r2SCAN+rVV10 run on polar orthorhombic ZrO2 whose cation sites are 3.12% Y and 3.12% Gd, with 1.56% of the O sites vacant to compensate, stress-free, one quasi-random Zr30YGdO63 cell finished: mean Y charge state from Bader partitioning, positive for electron loss = 2.25 e, mean Zr charge state from Bader partitioning, positive for electron loss = 2.69 e, mean Gd charge state from Bader partitioning, positive for electron loss = 2.18 e, mean O charge state from Bader partitioning, positive for electron loss = -1.35 e
RPBE at r2SCAN's lattice run on wurtzite GaN, Si–N defect pair (Si_{Ga}–N_{i}), charge +1, Cs symmetry, local vibrational mode: the 2nd highest of 11, shared by the defect's N and Si finished: ω_harm = 861 cm⁻¹
r2SCAN+rVV10 run on As2Se3 [C2/m], As-site Ir (Ir_{As}), on the 4i site with 6 Se neighbours at a mean 2.68 Å finished: minimum Ir–Se interatomic distance in charge state 0 = 2.48 Å, Δr(Ir) from the lattice site, q = 0 = 0.18 Å
r2SCAN+rVV10 run on Ru(0001) (clean surface), Cl atom (bonded to 3 Ru of the surface; one of 2 alike) of reacted WCl6 (split into Cl4W (on Ru) and 2 × Cl (on Ru)), coverage 0.99 per nm² (remark: other products may be lower) finished: smallest r(Cl–Ru) to a substrate atom = 2.44 Å, Cl-Ru bond length to surface (max) = 2.50 Å, vertical distance above the highest heavy atom of the adsorbate-free surface = 1.9 Å
r2SCAN ΔSCF on r2SCAN+rVV10 geometries run on bare β-Si3N4(0001), C atom (bonded to 3 C) of intact adsorbed Ru(EtCp)2, coverage 0.67 per nm² (remark: not checked against measurements; the surface is metastable, as it has a lower form; partly dissociated, with a bond stretched by over 18%; less sure, as electrons probably drifted into a level that the hole pulls down) finished: core-level C 1s binding-energy shift (relative to C bonded to 3 C and Ru in gaseous Ru(EtCp)2) = 0.20 eV, final-state (screening) part of the C 1s shift (relative to C bonded to 3 C and Ru in gaseous Ru(EtCp)2) = -1.79 eV
r2SCAN-D4//ωB97X-D3(BJ) run on the gas-phase protolysis Hf(NH2)I3 + NH3 → Hf(NH2)2I2 + HI (remark: the same calculation in ωB97M-V missed its lab check on activation energies; the saddle lies below the separated products) finished: 298 K activation enthalpy for the singlet channel measured from the separated-reactant asymptote = 54.2 kJ/mol
ωB97M-V//ωB97X-D3(BJ) run on gas-phase abstraction Cu(P(CH3)3)(acac) + H → Cu(CH3C(O)CHC(CH2)O)(P(CH3)3) + H2, acac: acetylacetonate finished: ratio of the Eckart tunneling-corrected to the uncorrected rate constant for the highest TS at 100 °C = 4.4, ratio of the Eckart tunneling-corrected to the uncorrected rate constant for the highest TS at 200 °C = 2.4, ratio of the Eckart tunneling-corrected to the uncorrected rate constant for the highest TS at 300 °C = 1.8, ratio of the Eckart tunneling-corrected to the uncorrected rate constant for the highest TS at 400 °C = 1.6
ωB97M-V/SMD//B3LYP-D4 run on Ge-O bond scission by aqueous HF2⁻ in GeF3-OSi(OH)3 (a model cluster for Ge silicate), 3 further explicit waters, etchant at 1 mol/L, an alternative to the lowest path found, associative path (remark: this method missed its lab check; rough, as a constrained structure stands in for a saddle) finished: Gibbs free energy barrier at 25 °C (largest rise from the reactants or any preceding minimum) = 40.5 kJ/mol
RPBE ΔSCF on r2SCAN+rVV10 geometries run on W(110) (clean surface), O atom (in CO; bonded to C, and to W of the surface) of the adsorbed product of the step Ni(CO)4 → Ni(CO)3* + CO*, coverage 0.88 per nm² (remark: not checked against measurements; the product may have lower forms) finished: ΔBE(O 1s) vs. O bonded to C in Ni(CO)4(g) (adsorbate-free surface work function Φ added) = -4.38 eV
optB88-vdW//rev-vdW-DF2 run on Ti(cyclo[CCHCHCHCHCH])(C6H6) adsorbed on Si/Ti-terminated C54-TiSi2(131) (axes a < b < c) (remark: the same calculation in rev-vdW-DF2 missed its lab check) finished: formation energy relative to Ti(s), CH4(g) and H2(g) = 9.67 eV
RPBE//rev-vdW-DF2 run on an adlayer of CH3C on Rh(100), 1.16 nm² cell (remark: a forced packing, past saturation) finished: mean energy of formation per adsorbate from CH4(g) and H2(g) at 11.2 per nm² = 2.82 eV, mean energy of formation per adsorbate from CH4(g) and H2(g) at 12.0 per nm² = 3.20 eV
r2SCAN ΔSCF run on zinc-blende GaSb [F-43m], interstitial H, charge +1, atom: Ga with 1 H at 1.81 Å and 3 Sb at 2.62 Å, 1.8 Å from the defect (remark: such values missed their lab check, which had only other elements; one k-point can split like atoms by about 0.3 eV) finished: initial-state Ga 2p binding-energy shift with respect to the pristine crystal = 0.58 eV